{"formula": "O interstitial near the amorphous HfO2/amorphous In2O3 interface", "case": "0.0 Å into the amorphous HfO2 from interface 1, bonded to 1 Hf + 2 O at charge +2, bonded to 2 Hf + 1 In at charge -2", "xc": "hybrid DFT (HSE06)", "remark": "one site in one model; not converged with the cell's size; this method missed its lab check", "(+2/+1) charge transition level above the a-In2O3 VBM [eV]": 0.94, "energy from the +2/+1 transition level up to the amorphous In2O3 CBM [eV]": 1.10, "(+2/+1) charge transition level above the a-HfO2 VBM [eV]": 1.24, "energy from the +2/+1 transition level up to the amorphous HfO2 CBM [eV]": 4.32}